DFT results

Calculations on AlNaSe2 [C2/c, monoclinic] (-0.8% biaxial strain in the (001) plane) with HISS yield a computed band gap of 4.1 eV.
Calculations on Cd4SSe3 [Pm] with r2SCAN+rVV10 yield a computed band gap of 1.1 eV.
Calculations on VS2 [P63mc] with PBEsol+SOC yield a computed band gap of 0.0 eV.
Calculations on GaNaAs [C2/m, monoclinic] (+2.25% shear strain between [001] and [010]) with HSE yield a computed band gap of 0.6 eV.